First-principles data

At the HSE06+SOC level, the GaAs₁₋ₓSbₓ (x = 0.3125)–AlAs₁₋ₓSbₓ (x = 0.3125) heterointerface, pseudomorphic on AlAs₀.₆₈₇₅Sb₀.₃₁₂₅(001) shows an Ec(AlAs₀.₆₈₇₅Sb₀.₃₁₂₅) - Ec(GaAs₀.₆₈₇₅Sb₀.₃₁₂₅) of 0.364 eV, an Ev(GaAs₀.₆₈₇₅Sb₀.₃₁₂₅) - Ev(AlAs₀.₆₈₇₅Sb₀.₃₁₂₅) of 0.473 eV, a theoretical Eg(GaAs₀.₆₈₇₅Sb₀.₃₁₂₅) of 0.762 eV and a theoretical Eg(AlAs₀.₆₈₇₅Sb₀.₃₁₂₅) of 1.599 eV.

According to HSE06+SOC, In0.25Ga0.75As0.1875P0.8125/GaAs0.75P0.25 on GaAs0.75P0.25(001) has an Ec(GaAs₀.₇₅P₀.₂₅) - Ec(In₀.₂₅Ga₀.₇₅As₀.₁₈₇₅P₀.₈₁₂₅) of -0.063 eV, an Ev(In₀.₂₅Ga₀.₇₅As₀.₁₈₇₅P₀.₈₁₂₅) - Ev(GaAs₀.₇₅P₀.₂₅) of -0.252 eV, a theoretical Eg(In₀.₂₅Ga₀.₇₅As₀.₁₈₇₅P₀.₈₁₂₅) of 1.952 eV and a theoretical Eg(GaAs₀.₇₅P₀.₂₅) of 1.636 eV.

At the HSE06+SOC level, GaAs0.6875P0.3125/In0.625Al0.375P on GaAs(001) shows an Ec(In₀.₆₂₅Al₀.₃₇₅P) - Ec(GaAs₀.₆₈₇₅P₀.₃₁₂₅) of 0.118 eV, an Ev(GaAs₀.₆₈₇₅P₀.₃₁₂₅) - Ev(In₀.₆₂₅Al₀.₃₇₅P) of 0.518 eV, a theoretical Eg(GaAs₀.₆₈₇₅P₀.₃₁₂₅) of 1.550 eV and a theoretical Eg(In₀.₆₂₅Al₀.₃₇₅P) of 2.185 eV.

At the HSE06+SOC level, the InₓAl₁₋ₓN (x = 0.125)–AlₓGa₁₋ₓN (x = 0.5625) heterointerface, pseudomorphic on AlN(0001) shows an Ec(Al₀.₅₆₂₅Ga₀.₄₃₇₅N) - Ec(In₀.₁₂₅Al₀.₈₇₅N) of 0.109 eV, a theoretical Eg(In₀.₁₂₅Al₀.₈₇₅N) of 4.462 eV and a theoretical Eg(Al₀.₅₆₂₅Ga₀.₄₃₇₅N) of 4.539 eV.